DFT results

Within rev-vdW-DF2, Ir(CH2CHCH2)(CH2CCH2)(a) → Ir(CH2CHCH2)(a) + CH2CCH2(a) on the iridium (211) surface is found to have a r(Ir···C) of the scissile bond in the transition structure of 3.09 Å, a ν_imag of the transition state (magnitude, slab frozen) of 218 cm-1, a transition-state net Bader charge of the adsorbate of -0.29 e and a zero-point energy contribution to the forward activation barrier of -0.03 eV.